Q: What does r2SCAN molecular dynamics give for one impact of a neutral 75 eV Ar atom on β-Si3N4(0001) (clean, reconstructed surface) (at normal incidence, aim 0.1 Å from the highest Si, passing 0.10 Å from Si 0.6 Å beneath the top and 1.66 Å from N at the top, slab at T = 0 K, depths relative to the highest host atom (positive below, negative above)) (remark: one trajectory, not a mean)?
A: The slab kinetic energy at 0.7 fs is 0.00 eV, the slab kinetic energy at 4.1 fs is 0.00 eV, the slab kinetic energy at 7.5 fs is 0.00 eV, the slab kinetic energy at 11 fs is 0.10 eV, the slab kinetic energy at 14.7 fs is 5.22 eV and the slab kinetic energy at 15.7 fs is 13.20 eV.

Task: estimate the r2SCAN molecular dynamics result for one impact of a neutral 12 eV H atom on p(2×2)-reconstructed clean Si(100) with buckled dimers (incident at 90° to the surface plane, undeflected path 1.79 and 0.84 Å from Si atoms at the top and 1.4 Å below it, respectively, target temperature 0 K, depth increasing inward from the highest host atom) (remark: one trajectory, not a mean).
Answer: slab kinetic energy at 7.4 fs 0.11 eV, slab kinetic energy at 8 fs 0.23 eV, slab kinetic energy at 17.2 fs 0.31 eV, slab kinetic energy at 26.5 fs 0.16 eV, slab kinetic energy at 34.7 fs 0.33 eV and slab kinetic energy at 44.3 fs 0.29 eV

Q: What does r2SCAN molecular dynamics give for one impact of a neutral 50 eV Ar atom on initially bare monoclinic HfO2(-111), after adding 10.7 HF per nm² (normal incidence, impact parameters 1.26 Å to H (0.3 Å deep) and 1.79 Å to F (0.2 Å deep), slab at 0 K, depth measured from the topmost host atom, positive inward) (remark: the total energy wasn't well conserved; one trajectory, not a mean)?
A: The slab kinetic energy at 26.6 fs is 8.54 eV, the slab kinetic energy at 27.8 fs is 10.73 eV, the slab kinetic energy at 47.2 fs is 24.63 eV, the slab kinetic energy at 75 fs is 19.79 eV, the slab kinetic energy at 107.6 fs is 17.58 eV and the slab kinetic energy at 129.6 fs is 12.94 eV.